Calculated properties

LaCu2As2 in P4/nmm | r2SCAN meta-GGA | La 5d PDOS per atom integrated over occupied states 2.1 | La 4f PDOS per atom integrated over occupied states 0.2 | DOS-weighted average of E − E_F over occupied La 4f states -2.12 eV | Cu 3d PDOS per atom integrated over occupied states 9.7 | DOS-weighted average of E − E_F over occupied Cu 3d states -3.77 eV | As 4s PDOS per atom integrated over occupied states 1.6
RhNpRuO6 in P-31c | HSE06 hybrid DFT | calculated E_g 1.50 eV
Ti3Rh4Cu in P4/mmm | r2SCAN meta-GGA | real part of the dielectric function at 633 nm 10 | imaginary part of the dielectric function at 633 nm 24
Ti4VIr3 in Pmmm | r2SCAN meta-GGA | V-site V_zz -5.08 ×10²¹ V/m² | quadrupole asymmetry parameter for vanadium 0.01 | abs(C_Q) for V 6.39 MHz | position of the highest-frequency peak in the vanadium NQR spectrum 1.37 MHz
YSc2Ir in Pnma | r2SCAN meta-GGA | Sc–Ir nearest-neighbor distance 2.67 angstrom | Y–Ir nearest-neighbor distance 2.73 angstrom
PtAu15 in P-6m2 | r2SCAN meta-GGA | unscreened Drude plasma frequency ħω_p 7.29 eV | lowest principal unscreened plasma frequency 7.23 eV | position of the lowest plasmon resonance 22.43 eV | plasmonic FOM (−Re ε/Im ε) at 633 nm 1.2 | solar absorptance α_s (opaque) 25 % | fraction of daylight transmitted by a 10-nm-thick film 39 %
Pt3SnSb5 in P2/m | r2SCAN meta-GGA | DOS at the Fermi level (SOC included) 0.21 per eV per atom
LaOs2Si2 in I4/mmm | r2SCAN meta-GGA | bulk modulus B_0 139 GPa
Cu2HgSnTe2S2 in C2 | r²SCAN+rVV10 | Sn 5p PDOS per atom integrated over occupied states 2.1 | Te 5s PDOS per atom integrated over occupied states 1.8 | DOS-weighted average of E − E_F over occupied Te 5s states -11.78 eV | Te 5p PDOS per atom integrated over occupied states 4.6 | DOS-weighted average of E − E_F over occupied Te 5p states -3.21 eV | S 3p PDOS per atom integrated over occupied states 4.8
Pd4Ag3Sb in I4/mmm | r2SCAN meta-GGA | Sb 5p PDOS per atom integrated over occupied states 3.3 | DOS-weighted average of E − E_F over occupied Sb 5p states -4.52 eV
Ti3PdZn2 in P4mm | r2SCAN meta-GGA | Im ε_inter at ħω = 3 eV 12 | Im ε_inter at ħω = 5 eV 8.3
K4TcO4 in C2/m | HSE06 hybrid DFT | calculated smallest direct band-gap energy E_g,dir 1.82 eV
zinc(II) sulfide in P3m1 | r2SCAN meta-GGA | slope of E_g versus pressure 58.7 meV/GPa | calculated slope of E_g versus the natural logarithm of volume -4.61 eV | calculated hydrostatic deformation potential of the lowest direct gap (dE/d ln V) -4.61 eV | bulk modulus of elasticity 78.5 GPa; vs experiment: ZnS (phase not stated): pressure slope of the gap 63.5 meV/GPa (linear coefficient); ZnS (zincblende, F-43m): bulk modulus 77.6 GPa
cubic SRO | r2SCAN meta-GGA | Sr-site V_zz 0.00 ×10²¹ V/m² | Ru-site V_zz 0.00 ×10²¹ V/m² | O-site V_zz 10.4 ×10²¹ V/m² | quadrupole asymmetry parameter for oxygen 0.00 | abs(C_Q) for O 6.47 MHz | position of the highest-frequency peak in the oxygen NQR spectrum 1.94 MHz
NiRuF6 in R-3 | r²SCAN+U | average Bader volume of Ni 8.6 Å^3 | average Bader volume of Ru 10.4 Å^3 | average Bader volume of F 12.9 Å^3
RbLiTlBi in R3m | r²SCAN+rVV10 shifted to the HSE06 gap | refractive index at 589 nm (E ⊥ c) 4.15 | n_c(589 nm) 3.27